| formula | space group | case | functional | result | expt. |
|---|---|---|---|---|---|
| AlB2-type YSi₂ | - | (101̄1)-oriented surface, 15.7 Å thick layer | MS-PBEl | work function 3.93 eV | YSi2 (phase not stated): work function = 3.26 eV |
| Ca₂VN₃ | Cmc2₁, No. 36 | Ta substituting for vanadium, 1 of 6 replaced | PBEsol | substitution energy -0.46 eV | - |